Compound; Space group; Case; Method; Remark; Result
Cr2GaC MAX phase; P63/mmc; Ge substituting for C, 1 in 8; DFT (r2SCAN); -; "DOS within ~0.4 eV of E_F 0.565 states/eV per atom; spin polarization around the Fermi energy 27.59 %; net spin magnetic moment per cell 27.88 Bohr magnetons; highest spin magnetic moment among all atomic sites 2.305 Bohr magnetons"
CrIrCo2; Cmcm; (001) slab, t_film = 4.0 Å; DFT-PBEsol; doubtful; surface energy 2.78 J/m2
ZrBr2I2; P-1; tantalum-for-zirconium substitution, 1 in every 6 substituted; HSE06+D3(BJ); -; "calculated HOMO-LUMO gap 1.456 eV; net spin magnetic moment per cell 1 Bohr magnetons; highest spin magnetic moment among all atomic sites 0.648 Bohr magnetons"
Sr2IrInO6; C2/m; neutral strontium vacancy defect, 30 atoms/cell; DFT-PBEsol; -; "DOS within ~0.4 eV of E_F 0.383 states/eV per atom; spin polarization around the Fermi energy -34.81 %; net spin magnetic moment per cell 7.944 Bohr magnetons; highest spin magnetic moment among all atomic sites 1.128 Bohr magnetons"